Calculated properties

| compound | space group | case | theory | remark | result | measured |
|---|---|---|---|---|---|---|
| Ti2AlC | R-3m, no. 166 | neutral C vacancy defect (VC), 28-atom supercell, referenced to the pure elements | optPBE-vdW | doubtful: it includes the strain energy of another functional's geometry | formation energy 3.13 eV | - |
| MgCdSe2 | Cm, no. 8 | Ag at the Cd position (AgCd) (site 2 of 2), 1/8 substitution | r2SCAN+D3(BJ) | - | theoretical max. energy gap near E_F 1.726 eV; theoretical energy separation between the highest filled and lowest empty states 0.000 eV | - |
| Zr2Co2Al (100) surface | Immm, no. 71 | 4.0-Å-thick slab | PBEsol+DMFT | - | theoretical band gap 0.00 eV | - |
| MgCo | Fd-3m, no. 227 | neutral N interstitial (N_i), supercell size: 24 atoms | r²SCAN | doubtful | total spin magnetic moment of the cell 20.16 Bohr magnetons | - |
| Ba6MoWO12 | R-3, no. 148 | - | DD-RSH-CAM | - | theoretical band gap 5.07 eV | - |
| LaNi9In2 (100) surface | P4/mbm, no. 127 | 4.1-Å-thick slab | r2SCAN+rVV10 | - | density of states N(E) averaged over approximately E_F ± 0.2 eV 0.876 states/eV per atom; spin polarisation in the vicinity of the Fermi level -57.66 %; largest single-site spin moment (m_max) 0.624 Bohr magnetons | - |
| Ni6Sb | P4/mmm, no. 123 | - | PBEsol+SOC | - | density of states N(E) averaged over approximately E_F ± 0.4 eV 1.379 states/eV per atom; largest single-site spin moment (m_max) 0.561 Bohr magnetons; max. abs. orbital moment on a single atom 0.040 Bohr magnetons | - |
| ScZrAl (100) surface | I4mm, no. 107 | 11.0-Å-thick slab | r2SCAN+SOC | - | WF 3.52 eV | - |
| TiMo2NbSe8 | Pmm2 | - | HSE | - | density of states N(E) averaged over approximately E_F ± 0.4 eV 0.374 states/eV per atom | - |
| nickel metavanadate (NiV2O6) | C2/c, no. 15 | (001) slab, 10.6-Å-thick slab | HSE | doubtful: two programs disagree under PBEsol | theoretical band gap 3.94 eV | - |
| Cd7S5Se2 | I-4m2, no. 119 | neutral S vacancy defect (VS) (site 2 of 3), 28-atom supercell, referenced to the pure elements | GGA-PBEsol | - | formation energy 2.68 eV | - |
| Y2InAlN4 | Pm, no. 6 | Pb at the Al position (PbAl), 1/4 substitution | SCAN+rVV10 | - | total spin magnetic moment of the cell 0.926 Bohr magnetons; largest single-site spin moment (m_max) 0.224 Bohr magnetons | - |
| Ba2AuN2 | P-1, no. 2 | neutral N vacancy defect (VN), supercell size: 30 atoms | r²SCAN | - | density of states N(E) averaged over approximately E_F ± 0.4 eV 0.481 states/eV per atom | - |
| CaSiN2 | I-42d | (110) surface, 9.2 Å film | r2SCAN+D3(BJ)-ATM | - | theoretical band gap 3.18 eV | bulk CaSiN2 (orthorhombic, Pbca): optical gap 4.16 eV (powder, diffuse reflection spectrum) |
| CdBe2S3 | Cc, no. 9 | - | HSE | - | hole conductivity effective mass (directional harmonic mean) 0.581 m_e | - |
| InGa2AlAs4 | I-42m | neutral As vacancy, 32-atom cell, from the pure elements | HSE | doubtful: it includes the strain energy of another functional's geometry | formation energy 3.43 eV | - |